{"compound": "GaO", "space_group": "Pnnm", "method": "r²SCAN", "net moment [μB/atom]": 0.00}